Relaxed structures from a DFT study of Se on O's site in HfZrO4 (P21)

They can include metastable forms and reference structures, such as a clean host or a free molecule. Learned potentials proposed many of the starting structures, and made any amorphous part.

A periodic cell (Hf32O127SeZr32, charge +3, atomic moments summing to 0.8 μB), relaxed in r2SCAN with forces of up to 0.17 eV/Å left:
192
Lattice="10.1016 -10.1551 -0.0009 -10.1016 -10.1551 0.0009 -10.097 0 -10.5312" pbc="T T T"
Hf -13.973 -15.258 -10.4
Hf -8.949 -15.176 -10.406
Hf -13.937 -10.171 -10.388
Hf -8.923 -10.149 -10.356
Hf -3.869 -10.15 -10.372
Hf -13.987 -5.076 -10.351
Hf -8.926 -5.064 -10.37
O -2.867 -6.918 -9.864
O -7.901 -16.985 -9.806
O -12.897 -11.953 -9.831
O -7.891 -11.966 -9.827
O -2.864 -11.959 -9.83
O -12.948 -6.891 -9.823
O -7.89 -6.855 -9.837
O -7.87 -1.715 -9.823
O -5.222 -3.834 -9.356
O -10.037 -18.998 -9.328
O -5.267 -13.959 -9.318
O -10.291 -13.91 -9.325
O -15.363 -8.921 -9.294
O -10.307 -8.868 -9.326
O -5.225 -8.884 -9.332
O -10.274 -3.783 -9.326
O -10.397 -16.407 -9.2
O -15.213 -11.512 -9.158
O -0.207 -11.411 -9.189
O -5.233 -16.51 -9.118
O -10.254 -11.391 -9.121
O -5.223 -11.412 -9.134
O -10.274 -6.326 -9.143
O -5.229 -6.35 -9.137
O -12.992 -14.58 -8.637
O -8.012 -14.617 -8.568
O -2.89 -14.522 -8.613
O -13.061 -9.502 -8.557
O -7.929 -9.434 -8.621
O -2.838 -9.422 -8.629
O -7.923 -4.324 -8.629
Zr -8.973 -17.37 -8.076
Zr -13.857 -12.795 -8.073
Zr -8.913 -12.666 -8.054
Zr -3.882 -12.682 -8.067
Zr -13.933 -7.58 -8.067
Zr -8.907 -7.599 -8.066
Zr -3.862 -7.588 -8.07
Zr -8.882 -2.512 -8.067
Se 1.867 -9.641 -7.784
Zr -11.299 -15.15 -7.698
Zr -6.226 -15.195 -7.728
Zr -15.858 -10.306 -7.716
Zr -1.23 -10.19 -7.733
Zr -11.264 -10.137 -7.733
Zr -6.221 -10.137 -7.734
Zr -11.261 -5.054 -7.747
Zr -6.227 -5.064 -7.746
O -12.19 -12.026 -7.21
O -7.186 -11.993 -7.199
O -2.16 -11.974 -7.195
O -12.244 -6.908 -7.193
O -7.202 -6.897 -7.19
O -2.142 -6.886 -7.182
O -7.058 -1.906 -7.223
O -7.2 -17.026 -7.14
O -4.855 -13.946 -6.662
O -9.905 -8.866 -6.673
O -4.842 -8.877 -6.67
O -9.902 -3.794 -6.682
O -4.86 -3.817 -6.668
O -9.907 -13.922 -6.644
O -14.932 -8.854 -6.578
O 0.223 -8.841 -6.65
O -4.837 -16.469 -6.475
O -9.943 -16.422 -6.458
O -9.883 -11.39 -6.468
O -4.843 -11.407 -6.461
O -9.9 -6.329 -6.473
O -4.846 -6.341 -6.468
O -14.796 -11.461 -6.444
O 0.166 -11.438 -6.419
O 2.754 -9.567 -6.172
O -7.235 -14.477 -5.96
O -2.188 -14.488 -5.981
O -12.274 -9.426 -5.951
O -7.234 -9.409 -5.965
O -2.164 -9.398 -5.961
O -7.243 -4.343 -5.956
O -2.226 -4.296 -5.975
Hf -6.164 -17.667 -5.404
Hf -11.249 -12.662 -5.423
Hf -6.211 -12.674 -5.435
Hf -1.189 -12.727 -5.426
Hf -11.261 -7.604 -5.439
Hf -6.215 -7.609 -5.439
Hf -1.221 -7.572 -5.406
Hf -6.228 -2.57 -5.427
Hf -8.91 -15.199 -5.083
Hf -3.86 -15.199 -5.099
Hf -8.912 -10.137 -5.096
Hf -3.874 -10.139 -5.089
Hf -8.926 -5.077 -5.1
Hf -3.895 -5.066 -5.091
Hf -13.927 -10.124 -5.029
Hf 1.061 -10.23 -4.939
O -2.854 -17.024 -4.565
O 2.196 -11.968 -4.556
O -7.89 -11.949 -4.565
O -2.846 -11.943 -4.567
O -7.897 -6.88 -4.561
O -2.857 -6.862 -4.552
O 2.206 -6.878 -4.58
O -2.808 -1.752 -4.529
O -0.187 -13.959 -4.064
O -5.24 -13.942 -4.064
O -10.294 -8.879 -4.078
O -5.245 -8.871 -4.057
O 4.813 -8.862 -4.067
O -5.248 -3.806 -4.056
O -0.194 -3.801 -4.067
O -0.239 -8.878 -4.035
O -5.242 -16.473 -3.893
O -0.185 -16.498 -3.873
O -10.267 -11.418 -3.877
O 4.875 -11.411 -3.88
O -5.229 -6.338 -3.854
O -0.173 -6.339 -3.872
O -5.231 -11.399 -3.85
O -0.184 -11.433 -3.813
O -2.886 -14.514 -3.353
O 2.185 -9.433 -3.416
O -2.913 -19.564 -3.316
O -7.942 -14.52 -3.349
O 2.16 -14.544 -3.332
O -7.94 -9.449 -3.311
O -2.908 -9.442 -3.326
O -2.893 -4.363 -3.348
Zr -3.878 -17.729 -2.795
Zr -8.913 -12.697 -2.824
Zr -3.865 -12.672 -2.798
Zr 1.213 -12.718 -2.766
Zr -8.912 -7.597 -2.811
Zr -3.882 -7.605 -2.775
Zr 1.187 -7.591 -2.796
Zr -3.876 -2.536 -2.798
Zr -6.238 -15.209 -2.467
Zr -1.187 -15.229 -2.477
Zr -11.312 -10.164 -2.516
Zr -6.232 -10.144 -2.457
Zr 3.887 -10.139 -2.459
Zr -6.229 -5.077 -2.454
Zr -1.189 -5.069 -2.473
Zr -1.206 -10.129 -2.43
O -2.156 -17.067 -1.911
O -2.169 -11.959 -1.913
O 2.906 -11.973 -1.927
O -7.242 -11.948 -1.893
O -7.202 -6.919 -1.894
O -2.154 -6.914 -1.922
O 2.898 -6.902 -1.933
O -2.181 -1.833 -1.918
O -9.945 -8.912 -1.455
O -4.873 -13.957 -1.416
O 0.177 -13.97 -1.407
O -4.892 -8.882 -1.371
O 0.197 -8.877 -1.398
O 5.255 -8.876 -1.403
O -4.868 -3.805 -1.388
O 0.173 -3.81 -1.409
O -9.949 -11.465 -1.273
O -4.866 -16.494 -1.227
O 0.21 -16.513 -1.21
O -4.866 -11.423 -1.193
O 0.206 -11.422 -1.194
O 5.25 -11.408 -1.209
O -4.855 -6.345 -1.186
O 0.207 -6.336 -1.213
O -2.201 -14.488 -0.712
O 2.837 -14.463 -0.699
O -2.191 -9.398 -0.677
O 2.853 -9.41 -0.722
O 7.949 -9.444 -0.677
O -2.206 -4.358 -0.693
O 2.842 -4.311 -0.719
O -7.293 -9.394 -0.575
Hf -1.178 -17.778 -0.189
Hf -6.218 -12.714 -0.176
Hf -1.156 -12.682 -0.178
Hf 3.884 -12.675 -0.172
Hf -1.15 -7.591 -0.171
Hf 3.874 -7.619 -0.166
Hf -1.218 -2.57 -0.172
Hf -6.228 -7.603 -0.149
Hf -9.022 -10.244 -0.031

A periodic cell (Hf16O63SeZr16, charge +2), relaxed in r2SCAN with forces of up to 0.17 eV/Å left:
96
Lattice="-0.0046 0 10.5321 10.0993 0 5.2652 -0.0023 10.1551 5.266" pbc="T T T"
Se 1.843 0.34 2.344
Zr 1.137 2.886 2.383
O 2.883 3.23 3.357
O 0.668 1.127 3.578
O 0.159 6.321 3.884
O 5.397 1.316 3.976
O 0.163 3.781 4.06
O 7.95 0.662 4.573
O 2.818 5.852 4.564
O 3.056 0.63 4.69
Hf 3.887 2.547 5.141
Hf 1.156 5.096 5.448
Hf 6.275 0.024 5.526
O 7.196 3.253 5.944
O 2.188 8.441 5.939
O 2.199 3.296 5.959
O 9.866 1.371 6.396
O 4.851 6.361 6.459
O 4.861 1.303 6.552
O 4.848 3.837 6.66
O 2.165 0.687 7.235
O 7.205 0.723 7.23
O 2.147 5.814 7.177
O 7.187 5.768 7.158
Zr 1.175 2.561 7.688
Zr 6.198 2.591 7.748
Zr 6.253 7.558 7.718
Zr 1.216 7.678 7.709
Zr 3.879 0.008 8.106
Zr 3.842 5.1 8.068
Zr 8.87 5.122 8.068
Zr 4.248 10.1 8.234
O 2.891 3.23 8.596
O 7.95 3.246 8.597
O 3.039 8.172 8.603
O 7.946 8.283 8.583
O 0.098 1.264 8.989
O 5.243 6.336 9.147
O 0.196 6.382 9.118
O 5.236 1.277 9.199
O 0.185 3.817 9.293
O 5.235 3.814 9.325
O 0.195 8.899 9.335
O 5.374 8.855 9.383
O 8.019 0.775 9.799
O 7.866 5.796 9.833
O 2.77 0.758 9.927
O 2.872 5.773 9.867
Hf 3.854 2.548 10.367
Hf 8.83 2.619 10.409
Hf 3.888 7.589 10.377
Hf 8.877 7.592 10.366
Hf 0.963 0.017 10.479
Hf 1.124 5.138 10.632
Hf 6.255 0.028 10.693
Hf 6.165 5.109 10.705
Hf 1.279 10.093 10.762
O 2.155 3.293 11.193
O 7.194 3.312 11.234
O 2.203 8.273 11.249
O 7.219 8.336 11.257
O 10.001 1.309 11.531
O 9.904 6.372 11.745
O 4.817 1.268 11.816
O 4.815 6.353 11.773
O 9.808 8.883 11.819
O 4.814 3.826 11.917
O 9.879 3.831 11.923
O 4.863 8.91 11.967
O 7.211 0.8 12.416
O 7.181 5.794 12.449
O 2.055 5.653 12.493
Zr 6.191 2.622 13.002
Zr 1.177 7.581 13.016
Zr 6.207 7.619 13.021
Zr 8.909 5.131 13.323
Zr 8.882 10.119 13.271
Zr 3.836 5.1 13.352
O 7.896 3.299 13.857
O 2.891 8.317 13.873
O 7.931 8.359 13.867
O 5.21 6.358 14.411
O 0.152 8.834 14.519
O 5.199 3.832 14.583
O 5.24 8.901 14.634
O 7.888 5.859 15.089
Hf 8.861 2.572 15.573
Hf 3.856 7.633 15.641
Hf 8.941 7.648 15.623
Hf 6.203 5.084 15.936
O 7.317 8.446 16.524
O 9.886 6.409 16.998
O 9.807 3.926 17.111
O 4.95 8.892 17.219
O 9.971 8.915 17.197
Zr 8.841 10.108 18.511

A periodic cell (Hf16O63SeZr16, charge +2), relaxed in r2SCAN with forces of up to 0.36 eV/Å left:
96
Lattice="-0.0046 0 10.5321 10.0993 0 5.2652 -0.0023 10.1551 5.266" pbc="T T T"
Zr 1.088 2.718 2.462
O 2.876 3.214 3.331
O 0.293 1.248 3.767
O 0.197 6.355 3.888
O 5.444 1.348 4.01
O 0.19 3.829 4.035
O 2.961 0.658 4.456
O 8.003 0.636 4.595
O 2.835 5.884 4.571
Hf 3.895 2.541 5.108
Hf 1.174 5.093 5.431
Hf 6.32 0.01 5.55
O 7.202 3.237 5.939
O 2.197 3.274 5.923
O 2.25 8.681 6.021
O 9.942 1.358 6.401
O 4.855 1.27 6.51
O 4.872 6.342 6.459
O 4.847 3.818 6.659
O 2.185 0.723 7.127
O 7.248 0.724 7.233
O 7.207 5.744 7.161
O 2.157 5.789 7.155
Se 2.085 10.05 7.366
Zr 1.196 2.572 7.673
Zr 6.284 7.531 7.724
Zr 6.208 2.572 7.751
Zr 1.173 7.575 7.8
Zr 3.868 0.006 8.063
Zr 3.861 5.118 8.08
Zr 8.909 5.123 8.079
Zr 4.395 10.117 8.222
O 7.956 3.244 8.584
O 2.881 3.267 8.594
O 3.093 7.953 8.573
O 7.976 8.254 8.571
O 0.086 1.299 8.963
O 5.21 1.26 9.161
O 0.21 6.324 9.151
O 5.293 6.305 9.161
O 0.186 3.796 9.315
O 5.249 3.794 9.315
O 0.194 8.852 9.348
O 5.407 8.837 9.398
O 7.943 0.733 9.828
O 2.745 0.808 9.808
O 7.913 5.79 9.844
O 2.9 5.696 9.906
Hf 8.912 2.543 10.336
Hf 3.848 2.553 10.345
Hf 0.942 0.106 10.396
Hf 3.898 7.555 10.383
Hf 8.914 7.606 10.358
Hf 6.246 0.016 10.671
Hf 1.156 5.062 10.685
Hf 6.213 5.07 10.694
Hf 1.207 10.14 10.69
O 7.244 3.244 11.213
O 2.236 8.34 11.228
O 2.15 3.213 11.252
O 7.25 8.317 11.258
O 9.915 1.261 11.64
O 4.829 1.277 11.779
O 4.856 6.33 11.768
O 9.925 6.369 11.757
O 9.848 8.891 11.807
O 4.837 3.818 11.906
O 9.906 3.815 11.903
O 4.89 8.886 11.971
O 7.118 0.695 12.487
O 2.116 5.728 12.475
O 7.197 5.744 12.457
Zr 6.223 2.621 12.967
Zr 1.194 7.599 12.974
Zr 6.252 7.601 13.007
Zr 3.847 5.085 13.332
Zr 8.918 5.083 13.321
Zr 8.955 10.123 13.3
O 7.918 3.26 13.86
O 2.865 8.345 13.936
O 7.967 8.318 13.865
O 5.218 6.363 14.416
O 0.168 8.863 14.489
O 5.198 3.834 14.573
O 5.259 8.887 14.609
O 7.898 5.812 15.089
Hf 8.869 2.56 15.591
Hf 3.948 7.619 15.615
Hf 8.925 7.609 15.633
Hf 6.212 5.056 15.946
O 7.303 8.399 16.511
O 9.903 6.37 17.007
O 9.849 3.872 17.166
O 4.953 8.859 17.201
O 9.964 8.895 17.165
Zr 8.847 10.117 18.48

A periodic cell (Hf32O127SeZr32, charge +4), relaxed in r2SCAN with forces of up to 0.18 eV/Å left:
192
Lattice="10.1016 -10.1551 -0.0009 -10.1016 -10.1551 0.0009 -10.097 0 -10.5312" pbc="T T T"
Hf -13.949 -15.278 -10.383
Hf -8.927 -15.207 -10.364
Hf -8.912 -10.152 -10.357
Hf -13.99 -5.064 -10.351
Hf -8.921 -5.093 -10.374
Hf -13.939 -10.175 -10.338
Hf -3.843 -10.186 -10.343
O -7.932 -17.108 -9.759
O -12.908 -11.958 -9.842
O -7.884 -11.96 -9.83
O -2.888 -12.037 -9.838
O -12.949 -6.889 -9.818
O -7.869 -6.854 -9.825
O -2.879 -6.924 -9.837
O -7.831 -1.803 -9.823
O -5.195 -3.852 -9.362
O -5.253 -13.955 -9.313
O -10.281 -13.926 -9.321
O -10.297 -8.88 -9.337
O -5.226 -8.896 -9.316
O -10.274 -3.801 -9.313
O -0.269 -11.43 -9.176
Se -17.701 -10.326 -9.215
O -15.372 -8.867 -9.235
O -0.224 -8.747 -9.227
O -5.244 -16.483 -9.146
O -10.329 -16.416 -9.145
O -15.243 -11.476 -9.101
O -10.255 -11.403 -9.128
O -5.211 -11.415 -9.127
O -5.214 -6.365 -9.118
O -10.27 -6.341 -9.137
O -12.978 -14.571 -8.629
O -7.969 -14.566 -8.591
O -2.893 -14.557 -8.604
O -13.035 -9.481 -8.555
O -2.892 -9.489 -8.581
O -7.922 -9.44 -8.614
O -7.921 -4.327 -8.624
Zr -13.873 -12.774 -8.07
Zr -8.903 -12.675 -8.061
Zr -13.924 -7.558 -8.071
Zr -8.906 -7.609 -8.064
Zr -9.027 -17.573 -7.982
Zr -3.867 -12.69 -8.049
Zr -3.863 -7.625 -8.038
Zr -8.968 -2.621 -7.972
Zr -11.29 -15.173 -7.701
Zr -6.239 -15.207 -7.721
Zr -6.219 -10.151 -7.735
Zr -11.254 -10.144 -7.724
Zr -1.208 -10.149 -7.667
Zr -11.292 -5.099 -7.733
Zr -6.224 -5.097 -7.749
Zr -15.864 -10.193 -7.491
O -7.203 -1.731 -7.251
O -7.223 -17.079 -7.186
O -12.199 -12.025 -7.199
O -7.184 -11.996 -7.187
O -2.145 -11.987 -7.174
O -12.231 -6.934 -7.177
O -7.202 -6.902 -7.168
O -2.133 -6.913 -7.181
O -4.858 -13.965 -6.665
O -9.889 -8.881 -6.682
O 0.277 -8.884 -6.692
O -9.933 -3.827 -6.651
O -4.89 -3.82 -6.695
O -9.903 -13.948 -6.647
O -4.847 -8.891 -6.65
O -9.92 -16.459 -6.461
O -4.868 -16.488 -6.491
O -9.864 -11.412 -6.465
O -4.836 -11.424 -6.458
O 0.209 -11.433 -6.475
O -14.756 -8.823 -6.497
O -4.845 -6.352 -6.454
O -9.89 -6.345 -6.46
O -14.81 -11.483 -6.384
O 2.932 -9.422 -6.124
O -7.242 -14.49 -5.963
O -2.193 -14.496 -5.968
O -7.29 -4.287 -5.998
O -2.226 -4.307 -5.968
O -12.214 -9.478 -5.903
O -7.227 -9.412 -5.938
O -2.165 -9.413 -5.939
Hf -6.209 -17.75 -5.425
Hf -11.24 -12.682 -5.431
Hf -6.201 -12.704 -5.445
Hf -1.171 -12.698 -5.419
Hf -11.25 -7.625 -5.424
Hf -6.203 -7.622 -5.429
Hf -1.181 -7.612 -5.402
Hf -6.221 -2.584 -5.424
Hf -8.909 -15.218 -5.08
Hf -3.866 -15.236 -5.109
Hf -8.894 -10.161 -5.103
Hf -3.869 -10.152 -5.098
Hf 1.226 -10.159 -5.113
Hf -8.925 -5.086 -5.085
Hf -3.871 -5.101 -5.08
Hf -13.892 -10.13 -4.98
O -2.853 -17.054 -4.565
O 2.227 -11.959 -4.594
O -2.828 -11.947 -4.563
O 2.209 -6.879 -4.578
O -7.842 -11.936 -4.525
O -7.874 -6.864 -4.542
O -2.85 -6.899 -4.541
O -2.757 -1.733 -4.487
O -5.225 -13.96 -4.067
O -0.179 -13.959 -4.059
O -10.248 -8.898 -4.097
O -5.238 -8.905 -4.057
O -0.172 -8.897 -4.088
O -5.254 -3.826 -4.079
O -0.184 -3.814 -4.061
O 4.84 -8.873 -4.011
O -5.242 -16.486 -3.889
O -0.188 -16.502 -3.865
O -10.23 -11.447 -3.89
O -5.196 -11.431 -3.868
O -0.143 -11.413 -3.883
O 4.896 -11.43 -3.857
O -0.168 -6.36 -3.873
O -5.224 -6.371 -3.833
O -2.874 -14.537 -3.356
O 2.201 -9.455 -3.404
O -2.906 -19.547 -3.268
O -7.933 -14.533 -3.349
O 2.17 -14.543 -3.337
O -2.909 -9.47 -3.316
O -2.894 -4.387 -3.344
O -7.927 -9.454 -3.226
Zr -3.907 -17.713 -2.793
Zr -8.888 -12.725 -2.805
Zr -3.801 -12.705 -2.821
Zr 1.204 -12.678 -2.798
Zr -8.9 -7.577 -2.829
Zr -3.878 -7.649 -2.764
Zr 1.202 -7.633 -2.803
Zr -3.891 -2.563 -2.791
Zr -11.342 -10.231 -2.61
Zr -6.236 -15.246 -2.483
Zr -1.161 -15.204 -2.468
Zr -6.199 -10.239 -2.541
Zr -1.161 -10.159 -2.486
Zr -6.241 -5.097 -2.455
Zr -1.178 -5.106 -2.487
Zr 3.902 -10.149 -2.446
O -2.189 -17.042 -1.896
O -7.188 -11.994 -1.88
O -2.108 -12.011 -1.942
O 2.911 -12 -1.931
O -2.158 -6.936 -1.929
O 2.907 -6.919 -1.931
O -2.204 -1.868 -1.919
O -7.216 -6.96 -1.839
O -10.044 -8.811 -1.54
O -4.834 -13.989 -1.423
O 0.213 -13.953 -1.396
O 0.18 -8.897 -1.414
O 5.317 -8.894 -1.36
O -4.873 -3.83 -1.397
O 0.184 -3.847 -1.404
O -9.991 -11.518 -1.31
O -5.056 -8.92 -1.335
O -4.871 -16.503 -1.208
O 0.206 -16.484 -1.199
O -4.799 -11.444 -1.213
O 0.22 -11.414 -1.208
O 5.249 -11.429 -1.192
O -4.835 -6.361 -1.182
O 0.208 -6.367 -1.208
O -2.173 -14.509 -0.695
O 2.872 -14.532 -0.677
O -2.232 -9.406 -0.706
O 2.863 -9.408 -0.72
O -2.201 -4.396 -0.702
O 2.856 -4.309 -0.715
O 8.137 -9.599 -0.569
O -7.533 -9.539 -0.3
Hf -1.22 -17.668 -0.191
Hf -6.068 -12.793 -0.242
Hf -1.131 -12.684 -0.173
Hf 3.884 -12.693 -0.164
Hf -1.162 -7.618 -0.181
Hf 3.89 -7.636 -0.151
Hf -1.254 -2.64 -0.19
Hf -6.189 -7.527 -0.101
Hf -9.649 -10.072 -0.038

A periodic cell (Hf32O127SeZr32, charge +4), relaxed in r2SCAN with forces of up to 0.20 eV/Å left:
192
Lattice="10.1016 -10.1551 -0.0009 -10.1016 -10.1551 0.0009 -10.097 0 -10.5312" pbc="T T T"
Hf -13.968 -15.255 -10.39
Hf -8.925 -15.228 -10.373
Hf -13.92 -10.183 -10.427
Hf -8.927 -10.157 -10.352
Hf -3.861 -10.16 -10.365
Hf -8.916 -5.111 -10.397
Hf -14.003 -5.05 -10.377
O -2.846 -6.904 -9.856
O -7.898 -17.046 -9.766
O -12.894 -11.963 -9.845
O -7.893 -11.957 -9.829
O -2.895 -11.999 -9.844
O -12.918 -6.875 -9.821
O -7.884 -6.873 -9.842
O -7.881 -1.641 -9.735
O -10.339 -3.847 -9.352
O -9.98 -19.05 -9.304
O -10.29 -13.957 -9.328
O -5.266 -13.939 -9.322
O -10.333 -8.894 -9.313
O -5.212 -8.885 -9.328
O -15.289 -8.816 -9.338
O -5.233 -3.826 -9.346
O -5.236 -16.462 -9.151
O -0.264 -11.455 -9.225
O -10.331 -16.482 -9.134
O -15.219 -11.476 -9.146
O -10.26 -11.418 -9.124
O -5.224 -11.405 -9.123
O -10.263 -6.358 -9.14
O -5.222 -6.349 -9.14
O -7.956 -4.342 -8.651
O -12.988 -14.584 -8.63
O -7.977 -14.575 -8.584
O -2.925 -14.575 -8.597
O -7.928 -9.435 -8.626
O -2.808 -9.424 -8.632
O -13.187 -9.579 -8.463
Zr -13.856 -12.796 -8.085
Zr -8.908 -12.68 -8.059
Zr -3.883 -12.682 -8.059
Zr -8.908 -7.618 -8.055
Zr -3.851 -7.599 -8.072
Zr -13.916 -7.471 -8.102
Zr -9.124 -2.689 -8.114
Zr -8.985 -17.575 -8.009
Se -7.829 -0.316 -7.922
Zr -11.278 -15.19 -7.709
Zr -6.233 -15.194 -7.741
Zr -11.273 -10.162 -7.715
Zr -1.178 -10.179 -7.719
Zr -15.515 -10.075 -7.705
Zr -6.221 -10.139 -7.731
Zr -11.319 -5.134 -7.743
Zr -6.233 -5.069 -7.75
O -7.203 -1.892 -7.315
O -7.167 -17.154 -7.183
O -12.194 -12.045 -7.205
O -7.195 -11.99 -7.186
O -2.149 -11.996 -7.204
O -12.22 -6.962 -7.181
O -7.211 -6.877 -7.182
O -2.129 -6.909 -7.184
O -4.871 -13.933 -6.661
O -9.9 -8.888 -6.669
O -4.839 -8.874 -6.67
O 0.273 -8.89 -6.671
O -9.969 -3.865 -6.684
O -4.888 -3.79 -6.68
O -9.9 -13.953 -6.645
O -9.9 -16.469 -6.473
O -4.84 -16.427 -6.493
O -9.885 -11.41 -6.472
O -4.845 -11.405 -6.456
O -14.753 -8.721 -6.463
O -9.901 -6.361 -6.455
O -4.849 -6.328 -6.481
O 0.168 -11.487 -6.442
O -14.794 -11.444 -6.414
O 2.861 -9.711 -6.292
O -7.23 -14.513 -5.962
O -2.211 -14.507 -5.978
O -7.236 -9.401 -5.964
O -2.159 -9.431 -5.962
O -7.278 -4.26 -5.999
O -2.217 -4.317 -5.981
O -12.218 -9.489 -5.903
Hf -6.134 -17.653 -5.385
Hf -11.246 -12.682 -5.426
Hf -6.209 -12.682 -5.435
Hf -1.212 -12.733 -5.42
Hf -11.25 -7.63 -5.407
Hf -6.206 -7.61 -5.441
Hf -1.185 -7.621 -5.427
Hf -6.18 -2.56 -5.379
Hf -8.911 -15.215 -5.085
Hf -3.868 -15.194 -5.085
Hf -8.905 -10.153 -5.101
Hf -3.873 -10.141 -5.089
Hf -8.918 -5.088 -5.099
Hf -3.871 -5.089 -5.099
Hf 1.095 -10.205 -5.017
Hf -13.882 -10.133 -4.963
O -2.852 -17.032 -4.56
O -2.856 -11.956 -4.565
O 2.228 -11.952 -4.592
O -7.881 -6.864 -4.556
O -2.842 -6.881 -4.566
O 2.218 -6.895 -4.597
O -7.882 -11.957 -4.549
O -2.797 -1.775 -4.51
O -0.182 -13.967 -4.075
O -10.271 -8.887 -4.065
O -5.24 -8.873 -4.063
O -5.248 -3.802 -4.071
O -0.195 -3.814 -4.066
O -5.242 -13.941 -4.05
O -0.215 -8.893 -4.046
O 4.819 -8.868 -4.041
O -5.241 -16.468 -3.891
O -0.176 -16.506 -3.859
O -10.261 -11.43 -3.879
O -0.163 -11.423 -3.856
O 4.896 -11.422 -3.857
O -0.16 -6.356 -3.882
O -5.224 -6.337 -3.864
O -5.231 -11.406 -3.841
O 2.203 -9.433 -3.459
O 2.174 -14.53 -3.354
O -2.894 -19.555 -3.282
O -7.939 -14.531 -3.349
O -2.884 -14.52 -3.34
O -2.896 -9.456 -3.324
O -7.932 -9.445 -3.312
O -2.901 -4.383 -3.348
Zr -3.873 -17.72 -2.78
Zr -8.911 -12.711 -2.819
Zr -3.857 -12.678 -2.793
Zr 1.206 -12.711 -2.791
Zr -8.905 -7.596 -2.812
Zr -3.869 -7.61 -2.791
Zr 1.203 -7.611 -2.814
Zr -3.869 -2.551 -2.781
Zr -6.239 -15.202 -2.453
Zr -1.177 -15.234 -2.461
Zr -11.289 -10.169 -2.515
Zr -6.23 -10.145 -2.463
Zr -1.18 -10.145 -2.453
Zr 3.883 -10.141 -2.453
Zr -6.236 -5.08 -2.461
Zr -1.185 -5.09 -2.486
O -2.147 -17.079 -1.895
O -2.155 -11.967 -1.92
O 2.901 -11.984 -1.938
O -7.208 -6.903 -1.897
O -2.145 -6.931 -1.924
O 2.901 -6.894 -1.931
O -2.183 -1.824 -1.922
O -7.263 -11.936 -1.839
O -9.936 -8.907 -1.457
O 0.196 -13.979 -1.41
O -4.879 -13.944 -1.393
O -4.89 -8.891 -1.392
O 0.206 -8.888 -1.403
O 5.266 -8.878 -1.393
O -4.881 -3.807 -1.397
O 0.168 -3.824 -1.411
O -9.945 -11.471 -1.282
O -4.859 -16.489 -1.225
O 0.206 -16.527 -1.186
O -4.862 -11.429 -1.193
O 0.212 -11.429 -1.206
O 5.244 -11.412 -1.201
O 0.212 -6.355 -1.228
O -4.842 -6.345 -1.202
O -2.196 -14.493 -0.71
O 2.846 -14.493 -0.693
O 7.978 -9.465 -0.658
O -2.173 -9.409 -0.662
O 2.849 -9.41 -0.732
O -2.222 -4.353 -0.719
O 2.834 -4.285 -0.709
O -7.286 -9.388 -0.572
Hf -1.174 -17.793 -0.171
Hf -6.199 -12.697 -0.162
Hf -1.139 -12.698 -0.18
Hf 3.874 -12.675 -0.169
Hf -6.235 -7.582 -0.17
Hf -1.133 -7.605 -0.184
Hf 3.887 -7.628 -0.165
Hf -1.246 -2.566 -0.208
Hf -9.036 -10.207 -0.061

A periodic cell (Hf16O63SeZr16, charge +4), relaxed in r2SCAN with forces of up to 0.34 eV/Å left:
96
Lattice="-0.0046 0 10.5321 10.0993 0 5.2652 -0.0023 10.1551 5.266" pbc="T T T"
O 0.132 1.274 1.215
Zr 1.104 2.774 2.481
Zr 4.607 0.046 2.799
O 2.907 3.181 3.345
O 0.281 1.286 3.855
O 0.16 6.351 3.867
O 5.413 1.399 4.033
O 0.185 3.853 4.032
O 2.811 0.517 4.347
O 2.809 5.871 4.528
O 8.014 0.652 4.65
Hf 3.934 2.63 5.141
Hf 1.171 5.09 5.415
Hf 6.304 0.028 5.56
O 2.204 3.294 5.941
O 7.228 3.254 5.933
O 2.195 8.52 6.037
O 4.835 6.351 6.448
O 4.824 1.281 6.489
O 4.846 3.83 6.632
O 2.171 0.76 7.113
O 7.191 5.756 7.147
O 2.147 5.858 7.129
O 7.283 0.772 7.221
Zr 1.168 2.574 7.721
Zr 6.235 2.597 7.733
Zr 1.012 7.511 7.678
Zr 6.294 7.536 7.699
Zr 3.847 5.128 8.047
Se 2.129 10.011 8.031
Zr 3.863 0.035 8.077
Zr 8.892 5.123 8.061
O 2.955 8.468 8.461
O 2.854 3.33 8.62
O 7.951 3.262 8.608
O 7.946 8.279 8.58
O 0.158 1.251 9.056
O 5.233 1.293 9.127
O 0.122 6.295 9.086
O 5.185 6.388 9.121
O 0.184 3.784 9.329
O 5.237 3.852 9.292
O 0.146 8.827 9.38
O 5.386 8.888 9.38
O 7.854 5.83 9.803
O 2.782 5.97 9.768
O 2.805 0.81 9.884
O 7.953 0.754 9.858
Hf 3.86 2.593 10.336
Hf 8.86 7.615 10.341
Hf 8.92 2.571 10.352
Hf 3.909 7.646 10.423
Hf 6.259 0.002 10.621
Hf 1.163 5.095 10.648
Hf 6.185 5.11 10.678
Hf 1.048 10.117 10.839
O 7.258 3.29 11.235
O 2.214 8.374 11.238
O 2.195 3.308 11.269
O 7.22 8.335 11.265
O 4.863 1.342 11.718
O 9.861 6.339 11.719
O 4.809 6.381 11.727
O 9.811 1.271 11.752
O 9.921 3.813 11.906
O 4.85 3.858 11.895
O 9.835 8.873 11.867
O 4.869 8.913 11.969
O 2.112 5.739 12.445
O 7.151 5.749 12.455
O 6.998 0.619 12.568
Zr 6.248 2.67 12.966
Zr 1.177 7.582 12.998
Zr 6.226 7.616 13.024
Zr 8.862 5.034 13.311
Zr 3.842 5.097 13.312
Zr 8.94 10.138 13.35
O 7.964 3.189 13.886
O 2.806 8.414 13.936
O 7.917 8.371 13.875
O 5.177 6.379 14.389
O 0.128 8.855 14.524
O 5.221 3.866 14.556
O 5.211 8.906 14.595
O 7.853 5.822 15.053
Hf 8.934 2.515 15.634
Hf 3.859 7.633 15.622
Hf 8.887 7.575 15.623
Hf 1.081 10.099 15.729
Hf 6.2 5.087 15.933
O 7.287 8.384 16.489
O 9.901 6.352 16.971
O 9.84 3.843 17.163
O 4.968 8.855 17.152
O 9.92 8.886 17.224
Zr 8.826 10.15 18.575
